Simulation summary

transition-state theory on r2SCAN+rVV10 with PBEsol's prefactor predicts that an individual Cu ad-atom on Cu(100) whose topmost layer has one in four atoms replaced by Ru (remark: not checked against measurements; the slab's magnetism may be an artefact; the added element's arrangement is assumed; the prefactor is assumed, and may be tenfold off) has a single-path rate of place exchange between adatom and surface atom at 25 °C of 0.078 s⁻¹, a single-path rate of place exchange between adatom and surface atom at 100 °C of 43 s⁻¹, a single-path rate of place exchange between adatom and surface atom at 250 °C of 58000 s⁻¹ and a single-path rate of place exchange between adatom and surface atom at 400 °C of 3.1e+06 s⁻¹. transition-state theory on PBEsol with r2SCAN+rVV10's prefactor predicts that a single Mo adatom on Mo(110) with Mg in a quarter of its top layer (remark: not checked against measurements; the added element's arrangement is assumed; the prefactor is assumed, and may be tenfold off) has a single-path rate of place exchange between adatom and surface atom at 25 °C of 4.8e-19 s⁻¹, a single-path rate of place exchange between adatom and surface atom at 100 °C of 1e-12 s⁻¹, a single-path rate of place exchange between adatom and surface atom at 250 °C of 1.6e-05 s⁻¹ and a single-path rate of place exchange between adatom and surface atom at 400 °C of 0.16 s⁻¹. transition-state theory on r2SCAN+rVV10 with RPBE's prefactor predicts that one adsorbed Ru atom on an Co(10-10) substrate (remark: this method missed its lab check on barriers; the prefactor is assumed, and may be tenfold off) has a single-path rate of place exchange between adatom and surface atom at 25 °C of 0.00012 s⁻¹, a single-path rate of place exchange between adatom and surface atom at 100 °C of 0.23 s⁻¹, a single-path rate of place exchange between adatom and surface atom at 250 °C of 1300 s⁻¹ and a single-path rate of place exchange between adatom and surface atom at 400 °C of 150000 s⁻¹. transition-state theory on RPBE with r2SCAN+rVV10's prefactor predicts that a single molybdenum adatom on W(110) whose surface layer is a quarter Ge (remark: not checked against measurements; the adatom is metastable, as it's lower once it enters or rearranges the surface; the added element's arrangement is assumed; the prefactor is assumed, and may be tenfold off) has a single-path rate of place exchange between adatom and surface atom at 25 °C of 9e+06 s⁻¹, a single-path rate of place exchange between adatom and surface atom at 100 °C of 1.1e+08 s⁻¹, a single-path rate of place exchange between adatom and surface atom at 250 °C of 1.8e+09 s⁻¹ and a single-path rate of place exchange between adatom and surface atom at 400 °C of 8.3e+09 s⁻¹. transition-state theory on RPBE with r2SCAN+rVV10's prefactor predicts that a single tungsten adatom on Ta(110) whose surface layer is a quarter Sn (remark: not checked against measurements; the added element's arrangement is assumed; the prefactor is assumed, and may be tenfold off) has a single-path rate of place exchange between adatom and surface atom at 25 °C of 0.19 s⁻¹, a single-path rate of place exchange between adatom and surface atom at 100 °C of 95 s⁻¹, a single-path rate of place exchange between adatom and surface atom at 250 °C of 110000 s⁻¹ and a single-path rate of place exchange between adatom and surface atom at 400 °C of 5.5e+06 s⁻¹. transition-state theory on PBEsol gives one adsorbed Ir atom on an Ru(10-10) substrate (remark: the same calculation in r2SCAN+rVV10 missed its lab check on barriers; the prefactor is assumed, and may be tenfold off) a single-path rate of place exchange between adatom and surface atom at 25 °C of 3.9e-20 s⁻¹, a single-path rate of place exchange between adatom and surface atom at 100 °C of 1.2e-13 s⁻¹, a single-path rate of place exchange between adatom and surface atom at 250 °C of 3.2e-06 s⁻¹ and a single-path rate of place exchange between adatom and surface atom at 400 °C of 0.041 s⁻¹. transition-state theory on r2SCAN+rVV10 predicts that a single Ir adatom on Ir(111) with Pd in a quarter of its top layer (remark: not checked against measurements; the added element's arrangement is assumed; the prefactor is assumed, and may be tenfold off) has a single-path rate of place exchange between adatom and surface atom at 25 °C of 5.1e-13 s⁻¹, a single-path rate of place exchange between adatom and surface atom at 100 °C of 4.9e-08 s⁻¹, a single-path rate of place exchange between adatom and surface atom at 250 °C of 0.023 s⁻¹ and a single-path rate of place exchange between adatom and surface atom at 400 °C of 33 s⁻¹. transition-state theory on r2SCAN+rVV10 predicts that an individual Rh adatom on the (100) face of rhodium (remark: this method missed its lab check on barriers; the program warned about an electronic state; the prefactor is assumed, and may be tenfold off) has a single-path rate of place exchange between adatom and surface atom at 25 °C of 1.3e-07 s⁻¹, a single-path rate of place exchange between adatom and surface atom at 100 °C of 0.00098 s⁻¹, a single-path rate of place exchange between adatom and surface atom at 250 °C of 26 s⁻¹ and a single-path rate of place exchange between adatom and surface atom at 400 °C of 7400 s⁻¹. transition-state theory on PBEsol with r2SCAN+rVV10's prefactor predicts that a single Mo adatom on Ag(110) (remark: the same calculation in r2SCAN+rVV10 missed its lab check on barriers; the adatom is metastable, as it's lower once it enters or rearranges the surface; the prefactor is assumed, and may be tenfold off) has a single-path rate of place exchange between adatom and surface atom at 25 °C of 2e+09 s⁻¹, a single-path rate of place exchange between adatom and surface atom at 100 °C of 8.7e+09 s⁻¹, a single-path rate of place exchange between adatom and surface atom at 250 °C of 4.7e+10 s⁻¹ and a single-path rate of place exchange between adatom and surface atom at 400 °C of 1.2e+11 s⁻¹.